Simulation summary

Q: What does r2SCAN+rVV10 give for Ga5AlN5P (space group Cm) (+1% uniaxial strain along [010])?
A: The volume is 12.5 Å³ per atom.

Q: What does GGA-PBE give for NbMo2 (space group I4/mmm)?
A: The density is 9.556 g/cm³, the mean distance to the nearest neighbour is 2.758 Å, the lattice constant a is 3.202 Å, the lattice constant c is 9.653 Å and the mean distance from the Nb site to its 8 nearest neighbours is 2.798 Å.

Task: estimate the GGA-PBE result for ordered In0.6Al0.4Sb (space group I-4m2) (on the lattice of Ga3Al2Sb5).
Answer: mean distance to the nearest neighbour 2.670 Å and mean distance from the In site to its 4 nearest neighbours 2.747 Å

Task: estimate the PET-OMAD-S (machine-learned potential) result for ilmenite sodium antimonate (space group R-3).
Answer: bulk modulus 75 GPa

Q: What does r²SCAN give for Zr3SiO8 (space group P-43m) (+3.6% uniaxial strain along [110])?
A: The volume is 10.8 Å³ per atom.

Task: estimate the r²SCAN result for Pd5NiGe3 (space group Amm2) (-1.6% biaxial strain in the (001) plane).
Answer: volume 14.4 Å³ per atom

Task: estimate the GGA-PBE result for Cs2TaBiS6 (space group Fm-3m) (on the lattice of Cs2TaNbS6).
Answer: mean distance to the nearest neighbour 2.605 Å and mean distance from the Bi site to its 6 nearest neighbours 2.581 Å

Task: estimate the r²SCAN result for an ultrathin sheet of germanium monosulfide (+1.2% biaxial strain in its plane).
Answer: electron affinity 3.26 eV